Calculated properties

When an O atom (bonded to 2 Ga and 1 Zn; to 2 Ga and 2 Zn without the defect; 3.43 Å from the defect) at an O vacancy holding two H (charge 0; as two H on metals; the missing O was bonded to 2 Ga and 1 Zn; nearest metals Ga at 1.7 Å, Ga at 2.0 Å, Zn at 2.4 Å, Zn at 3.0 Å and Zn at 3.3 Å) in amorphous Ga-Zn oxide (Ga:Zn = 1:1) is calculated with r2SCAN (remark: such values missed their lab check; a learned potential made the glass), the electric quadrupole coupling constant C_Q of the O-17 nucleus is 5.10 MHz and the quadrupolar asymmetry parameter η<sub>Q</sub> is 0.52. We ran LAK on r2SCAN geometries on a Zn atom (bonded to 4 O; 3.53 Å from the defect) at an O vacancy holding one H (charge +1; as H on metal; the missing O was bonded to 2 Ga and 2 Zn; nearest metals Zn at 1.8 Å, Ga at 1.9 Å, Ga at 2.4 Å, Zn at 2.4 Å and Ga at 3.5 Å) in amorphous In-Ga-Zn oxide (In:Ga:Zn = 1:3:6) (remark: such values missed their lab check; a learned potential made the glass) and found that its ⁶⁷Zn quadrupole coupling constant (C_Q) is 15.1 MHz. We ran rev-vdW-DF2 on the band of the Si-O stretch of OH bonded to Si (mixed with the bend of OH bonded to Si; motion of the slab's own bonds; 6 modes per cell) at the reacting site before the step O-H* + SiMe3(NMe2) → O-SiMe3* + HNMe2 on α-cristobalite SiO<sub>2</sub>(101) slab bearing 4.9 single silanols (≡Si-OH) per square nanometer of surface (supercell cross-section 1.6 nm²) and found that its bond length averaged over the stretching bonds is 1.645 Å. We ran r2SCAN on a C-on-P substitution neighboring a Se-on-P substitution in zincblende indium monophosphide in F-43m (lowest-energy configuration for each charge state) and found that its relaxation volume ΔV<sub>rel</sub> of the 0 charge state is -14.6 Å³, its minimum dE_f/dε over defect orientations for biaxial tensile strain in the (001) plane, charge state 0 is 51 meV/%, its maximum dE_f/dε over defect orientations for biaxial tensile strain in the (001) plane, charge state 0 is 59 meV/%, its strain derivative of the defect formation energy for uniaxial stress along [110] (tensile strain positive), charge state 0, minimum over defect orientations is 21 meV/% and its maximum ∂E<sub>form</sub>/∂ε over orientations, uniaxial tension along [110] with lateral relaxation, charge state 0 is 30 meV/%. When an adsorbed Pt monomer on Ir(111) stretched biaxially by 3% is calculated with transition-state theory on r2SCAN+rVV10 (remark: not checked against measurements; the program warned about an electronic state), the single-path hopping rate in the most favourable direction at 25 °C is 5.1e+06 s⁻¹, the single-path hopping rate in the most favourable direction at 100 °C is 7e+07 s⁻¹, the single-path hopping rate in the most favourable direction at 250 °C is 1.4e+09 s⁻¹ and the single-path hopping rate in the most favourable direction at 400 °C is 7.2e+09 s⁻¹. We ran ωB97X-D3(BJ) on the transition state for gas-phase oxidative addition of N<sub>2</sub>H<sub>4</sub> to Pt(CH<sub>2</sub>CHCH<sub>2</sub>)<sub>2</sub> to give Pt(CH<sub>2</sub>CHCH<sub>2</sub>)<sub>2</sub>(NH<sub>2</sub>)<sub>2</sub> (on the singlet potential energy surface) (remark: spin-contaminated) and found that its imaginary frequency magnitude is 729 cm^-1, its Hirshfeld partial charge summed over the first reactant's atoms is 0.00 e and its magnitude of the summed atomic spin populations of the first reactant is 0.34. When a Sr-on-Hf substitution neighboring H at an interstitial site in hafnium zirconate in Pc (defect with net charge -1 in the polar orthorhombic polymorph, (001) planes occupied alternately by hafnium and zirconium) is calculated with r2SCAN (remark: such values missed their lab check), the initial-state ΔBE(O 1s) vs. defect-free crystal (single atom at r = 3.1 Å from defect center) is -0.17 eV, the initial-state ΔBE(O 1s) vs. defect-free crystal (single atom at r = 3.2 Å from defect center) is -0.15 eV, the initial-state chemical shift of the oxygen 1s binding energy, referenced to the perfect host, for the atom with the 3rd highest value among 3 distinct kinds located 3.5 Å from the centre of the defect is -0.56 eV, the oxygen 1s initial-state chemical shift in binding energy, referenced to the perfect lattice, for the atom with the 2nd highest value among 3 distinct kinds lying 3.5 Å from the centre of the defect is -0.43 eV and the initial-state O 1s BE shift vs. pristine bulk (one atom at 3.5 Å from the defect center, highest-valued of 3 distinct environments there) is -0.15 eV. When a Cl atom (in Cl3Ti; bonded to Ti) of the adsorbed product of the step TiCl4 → TiCl3* + Cl* on pristine Al(111) (at a coverage of 0.91/nm²) is calculated with r2SCAN+rVV10 (remark: the product may have lower forms), the interatomic distance between bonded Cl and Ti atoms is 2.25 Å and the height along the surface normal, measured from the adsorbate-free slab's topmost heavy atom is 3.0 Å.